{"formula": "ScSb₃STe₅", "case": "freestanding sheet", "xc": "DFT-r2SCAN", "remark": "doubtful", "ionization energy [eV]": 4.78}
{"formula": "cubic scandium nitride", "case": "(001) surface plane, 11.3 Å thick film", "xc": "DFT-PBE", "ionization energy [eV]": 3.55}
{"formula": "Al₄PAs₂Sb", "sg": "#156", "case": "(112̄0) surface plane, 6.1 Å thick film", "xc": "DFT-PBE", "ionization energy [eV]": 5.16}
{"formula": "BaBiO₂Cl", "sg": "#63", "case": "(100) surface plane, 11.6 Å thick film", "xc": "DFT (LDA)", "ionization energy [eV]": 6.24}
{"formula": "tetragonal scheelite bismuth vanadate", "sg": "#88", "case": "(001) surface plane, 11.6 Å thick film", "xc": "DFT-r2SCAN", "ionization energy [eV]": 7.51}
{"formula": "Si3GeSn2", "sg": "Imm2", "case": "(100) surface, 6.2 Å film, hydrogen-capped", "xc": "HSE06@PBE", "ionization energy [eV]": 4.95}
{"formula": "rock-salt calcium sulfide", "case": "(001) surface plane, 14.1 Å thick film", "xc": "DFT-PBEsol", "ionization energy [eV]": 4.85}
{"formula": "ordered AlSe₀.₅S₀.₅", "sg": "#160", "case": "freestanding sheet, 2-layer stack", "xc": "r2SCAN+D3(BJ)", "ionization energy [eV]": 6.06}